r2SCAN+rVV10 gives PtHf2N2Br4 [C2/m] a theoretical density of 7.19 g/cc, an energy relative to competing phases of 93 meV atom⁻¹ and a cohesive energy per atom of 5.25 eV/atom.